Computed values

Crystal; System; Functional; Remark; log₁₀ of the equilibrium fractional surface coverage of the undissociated molecule at 250 °C, reactions excluded
a-HfO2 (6.7 OH/nm²); "HfCl4 adsorbed on a full inhibitor layer of isopropanol (bound by iPrOH + OH* → C3H7O* + H2O; 5.0 per nm²), surface cell area 1.19 nm², p = 10 Pa"; transition-state theory on HSE06-D3(BJ)//r2SCAN+rVV10; "not checked against measurements; one patch of a glass that a learned potential made; with estimated vibrations"; -7.9